| Crystal | Symmetry | System | Functional | Calculated band gap E_g [eV] | experiment |
|---|---|---|---|---|---|
| ordered Mg0.25Cd0.75Te | P-4m2, #115 | on the lattice of MgZn3Te4 | r2SCANh | 2.69 | - |
| ReSTe | F-43m | +3% uniaxial strain along [110], other dimensions held | PBEsol | 0.00 | - |
| ordered HgTe0.5S0.5 | P1, #1 | +3.6% uniaxial strain along [100] | GW (G0W0 from r2SCAN) | 1.44 | - |
| Fe3Sn | P63/mmc, #194 | +1% biaxial strain in the (10-10) plane, other dimensions held | PBEsol+DMFT | 0.00 | - |
| SnPSe | Pnna, #52 | -3% biaxial strain in the (001) plane | N12-SX | 2.22 | - |
| LaAuO2 | Pnnm | +1.5% biaxial strain in the (010) plane | HSE06 | 3.49 | - |
| Nb2AuC | P63/mmc, #194 | - | vdW-DF-cx | 0.00 | - |
| high-temperature barium metasilicate | - | +2.4% biaxial strain in the (001) plane | HSE06 | 6.26 | - |
| Ca3Ga3Si2SbO14 | P321, #150 | +3% biaxial strain in the (0001) plane, other dimensions held | mBJ | 5.28 | - |
| ScBi3Sb2Te9 | P3m1 | +0.5% uniaxial strain along [11-20] | rev-vdW-DF2 | 0.30 | - |
| B-type yttrium sesquioxide | - | at 10 GPa | PBEsol | 4.12 | Y2O3 (Ia-3) at ambient pressure: band gap = 5.6 eV (approximate value) |
| BeTl2GeTe4 | Fmm2 | - | PBEsol | 0.00 | - |